Calculated properties

Ta2Ni2Al [P4/mbm] / EAM (force field) / C44: 99.97 GPa / polycrystalline Poisson's ratio ν (Hill average): 0.341 / polycrystalline longitudinal sound velocity: 5.021 km s⁻¹ / transverse wave speed c$_T$ in a polycrystalline solid: 2.465 km s⁻¹ / Debye temperature (elastic): 335.4 K
D022 NbAl$_3$ [I4/mmm] / r²SCAN (remark: without LO-TO splitting) / top zone-centre optical mode: 367 cm^-1